Calculations on AlH3(N(CH3)3) adsorbed on Mo(110) precovered with 5.3 Br per nm² (surface cell area 1.12 nm²) with optB88-vdW//rev-vdW-DF2 (remark: the same calculation in rev-vdW-DF2 missed its lab check on clean surfaces; the layer rearranges into a higher form than its reference, and a lower one may exist; it may split as it lands; an adsorbed state may be short-lived) yield an adsorption energy relative to that on the clean surface (positive = destabilized) of 0.63 eV.

With optB88-vdW//rev-vdW-DF2, we obtain for RuO4 on NH/Ru(0001) at a precoverage of 7.9 NH/nm² (surface cell area 1.02 nm²) (remark: the same calculation in rev-vdW-DF2 missed its lab check on clean surfaces; the layer rearranges into a higher form than its reference, and a lower one may exist; an adsorbed state may be short-lived; it may split as it lands; a ligand has nearly left the adsorbed molecule) an adsorption energy relative to that on the clean surface (positive = destabilized) of 1.22 eV.